DFT results

Calculations on ScCu2InO4 (space group P-3m1) (-1% biaxial strain in the (0001) plane) with MACE-MPA-0 (machine-learned potential) yield an E$_{strain}$ of 1.764 meV per atom and an average in-plane stress (tensile positive) of -2.106 GPa.
Calculations on rhombohedral La$_2$FeScO$_6$ (space group R$\bar{3}$) (+1.5% uniaxial strain along [0001]) with PET-OMat-S (machine-learned potential) yield an E$_{strain}$ of 1.811 meV per atom and a uniaxial stress σ (positive in tension) of 2.997 GPa.
With EAM (force field), we obtain for TiFe5Co6 (space group P2/m) (+0.75% shear strain between [001] and [010]) an E$_{strain}$ of 0.250 meV per atom and a shear stress of 0.909 GPa.
With rigid-ion Morse (force field), we obtain for rhombohedral Mn$_2$ZrTiO$_6$ (space group R3) (+1.5% uniaxial strain along [1-100]) an E$_{strain}$ of 1.780 meV per atom and a uniaxial stress σ (positive in tension) of 3.163 GPa.